DFT results

DFT-r2SCAN predicts that a Ga atom (bonded to 4 O; 3.73 Å from the defect) at an O vacancy holding one H (charge -1; as H on metal; the missing O was bonded to 3 In and 1 Ga; nearest metals Ga at 2.0 Å, Ga at 2.2 Å, In at 2.3 Å, In at 2.3 Å and In at 2.9 Å) in amorphous InGaZnO4 (remark: not checked against measurements; a learned potential made the glass; metals trap two of the electrons, and in HSE06 such forms are almost never as stable as charge +1; includes a lasting rearrangement of the glass; without the cell's charged background, about 0.2 eV higher per unit of positive charge; with the core hole its sign may differ) has an initial-state Ga 1s core-level binding energy shift relative to the Ga average in the defect-free film of 0.26 eV and a Ga 1s binding energy shift without final-state effects, relative to the same atom in the absence of the defect of -0.07 eV.
HSE06 ΔSCF on r²SCAN+rVV10 geometries predicts that a C atom (in a molecule with no bond to the surface; bonded to 3 H and C; one of 2 alike) of intact adsorbed iPrOH on α-cristobalite SiO2(101) with 4.9 Q³ silanols/nm² (0.61 nm⁻² coverage) (remark: not checked against measurements) has a core-level C 1s binding-energy shift (relative to C bonded to 3 H and C in gaseous iPrOH) of 0.16 eV.